Simulation summary

[HSE06-D3(BJ)//r2SCAN+rVV10 with a ωB97M-V cluster correction] α-cristobalite SiO2 cut along the (101) plane and hydroxylated to 4.9 Q³ Si–OH groups per nm², etch step (*O)3SiF + HF(g) + H2O(g) → (*O)2SiF2 + *OH + H2O(g) (HF breaking the Si-O back bond, with H2O as the proton's relay; biaxially strained by -4%), 1.50 nm² supercell (remark: r2SCAN+rVV10 missed its lab check on barriers; a better way to the gas may need less): effective barrier (largest energy rise from an earlier to a later state along the pathway, including desorption) = 1.47 eV